| formula | symmetry | case | method | remark | result |
|---|---|---|---|---|---|
| Ir3Te2 | R32, no. 155 | - | HSE06 | - | density of states within about 0.4 eV of the Fermi level 0.502 states/eV per atom |
| LuNi4Cd | F-43m, no. 216 | neutral point defect Va_{Ni}, periodic cell with 24 atoms | HSE06 | - | density of states within about 0.4 eV of the Fermi level 0.494 states/eV per atom |
| W4C3 | I4/mmm | neutral C vacancy (site 2 of 2), 35-atom cell | r²SCAN+SOC | - | density of states within about 0.4 eV of the Fermi level 0.393 states/eV per atom |
| D019 Fe3Sn | P6_3/mmc, no. 194 | point defect W_{Fe}, substitution level 1/18 | GAM | - | density of states within about 0.4 eV of the Fermi level 0.750 states/eV per atom; spin polarisation near the Fermi level -49.52 %; net spin moment of the cell 45.16 μB; largest spin moment on one atom 2.787 μB |
| ZrNi3Zn2 | P-3m1, no. 164 | point defect In_{Zn} (next to 8 Ni), doped with 6.25% indium | HSE06 | - | density of states within about 0.4 eV of the Fermi level 0.486 states/eV per atom |
| Ni2ZnAl2 | P4/mbm, no. 127 | neutral point defect Al_{Ni}, periodic cell with 30 atoms | r²SCAN | - | density of states within about 0.4 eV of the Fermi level 0.243 states/eV per atom |
| CsCl-type MnPd | - | point defect Ni_{Pd}, substitution level 1/16 | PBEsol | - | density of states within about 0.4 eV of the Fermi level 0.650 states/eV per atom; net spin moment of the cell 0.000 μB; largest spin moment on one atom 3.831 μB |
| CoPd2Ni5 | R3m | - | optB88-vdW | - | density of states within about 0.4 eV of the Fermi level 1.423 states/eV per atom; spin polarisation near the Fermi level -60.55 %; largest spin moment on one atom 1.746 μB |
| ordered Ag3In0.5Al0.5 | P4/mmm, no. 123 | neutral point defect Va_{Ag} (next to 8 Ag and 4 Al), periodic cell with 32 atoms | OFR2 | - | density of states within about 0.4 eV of the Fermi level 0.327 states/eV per atom |
| InAl3N3P | P3m1, no. 156 | point defect Se_{P}, substitution level 1/4 | mBEEF | - | density of states within about 0.4 eV of the Fermi level 0.059 states/eV per atom |
| Nb4Ru5Ir | P-1 | neutral Nb vacancy (12-fold site), 30-atom cell | HSE06 | - | density of states within about 0.4 eV of the Fermi level 0.478 states/eV per atom |
| HgAuCu4Sb2S8 | Amm2 | - | HSE06 | - | density of states within about 0.4 eV of the Fermi level 0.238 states/eV per atom |
| PtNi7Ge5Si3 | Pm, no. 6 | point defect Fe_{Ni} (site 2 of 7), substitution level 1/14 | PBEsol | - | density of states within about 0.4 eV of the Fermi level 0.319 states/eV per atom |
| B2 ruthenium aluminide | - | - | HISS | - | density of states within about 0.4 eV of the Fermi level 0.545 states/eV per atom |
| FeSi-type PtAl | - | point defect Mn_{Pt}, doped with 3.12% manganese | HSEsol | - | density of states within about 0.4 eV of the Fermi level 0.115 states/eV per atom; spin polarisation near the Fermi level -5.53 %; largest spin moment on one atom 4.246 μB |
| CoCuAl4 | P3m1, no. 156 | neutral point defect Va_{Co}, periodic cell with 24 atoms | LDA | - | density of states within about 0.4 eV of the Fermi level 0.466 states/eV per atom; net spin moment of the cell 0.001 μB; largest spin moment on one atom 0.000 μB |
| Zr4Ag | I4/mmm, no. 139 | point defect Au_{Ag}, substitution level 1/5 | HSE06 | - | density of states within about 0.4 eV of the Fermi level 0.801 states/eV per atom |
| InAl5P4Sb2 | P3m1, no. 156 | point defect Ga_{Al} (site 1 of 5), substitution level 1/15 | r²SCAN | - | density of states within about 0.4 eV of the Fermi level 0.090 states/eV per atom |
| Ag6SnSb | P4/mmm, no. 123 | point defect In_{Sn}, substitution level 1/4 | AM05 | - | density of states within about 0.4 eV of the Fermi level 0.296 states/eV per atom |
| Nb2Pt9Al | P4/mmm, no. 123 | neutral point defect Va_{Pt} (site 3 of 4), periodic cell with 24 atoms | HSE06 | doubtful: the average over energy may be far from the value at the Fermi level itself, and can even change the other way | density of states within about 0.4 eV of the Fermi level 0.447 states/eV per atom |
| Pd2Au16In9 | Cm, no. 8 | well-separated dopants | PBEsol | - | density of states within about 0.4 eV of the Fermi level 0.326 states/eV per atom |
| Cr2Ir3B5 | Imm2 | neutral Ir-on-Cr antisite, 50-atom cell | r²SCAN | - | density of states within about 0.4 eV of the Fermi level 0.469 states/eV per atom |
| Ge9Si2C | P3m1, no. 156 | point defect Bi_{Si} (site 2 of 2), substitution level 1/6 | N12 | - | density of states within about 0.4 eV of the Fermi level 0.147 states/eV per atom |
| Au4Ga3Sb3 | P3m1, no. 156 | - | HSE06 | - | density of states within about 0.4 eV of the Fermi level 0.298 states/eV per atom |
| V3FeGaSe8 | R3m, no. 160 | neutral point defect Va_{V}, periodic cell with 26 atoms | r²SCAN+rVV10 | doubtful: the cells may differ in a second way, such as a distortion that only some of them made, so their differences needn't come from the stated change | density of states within about 0.4 eV of the Fermi level 0.338 states/eV per atom; spin polarisation near the Fermi level 36.47 %; net spin moment of the cell 11 μB; largest spin moment on one atom 2.774 μB |
| MgLaZnIn2 | I-4m2 | - | r²SCAN+D4 | - | density of states within about 0.4 eV of the Fermi level 0.318 states/eV per atom |
| La6RhP2S3 | C2/m, no. 12 | neutral point defect Va_{La} (next to 2 P, 1 Rh and 3 S), periodic cell with 36 atoms | r²SCAN | - | density of states within about 0.4 eV of the Fermi level 0.436 states/eV per atom |
| PdAl3 | P2_1/m, no. 11 | point defect Cd_{Al} (3-fold site), doped with 5.56% cadmium | LDA | - | density of states within about 0.4 eV of the Fermi level 0.274 states/eV per atom |
| Cu3SbSe4 | P-43m, no. 215 | neutral point defect Va_{Cu}, periodic cell with 32 atoms | r²SCAN+rVV10 | - | density of states within about 0.4 eV of the Fermi level 0.456 states/eV per atom |
| In3Al5N6P2 | P3m1, no. 156 | point defect Zn_{Al} (site 2 of 5), substitution level 1/15 | rev-vdW-DF2 | - | density of states within about 0.4 eV of the Fermi level 0.077 states/eV per atom |
| LaNi8P2 | C2/m | - | LDA | - | density of states within about 0.4 eV of the Fermi level 0.780 states/eV per atom |
| Sr2CaPt4Ga3 | P-4m2, no. 115 | neutral point defect Va_{Sr}, periodic cell with 30 atoms | PBEsol | - | density of states within about 0.4 eV of the Fermi level 0.447 states/eV per atom |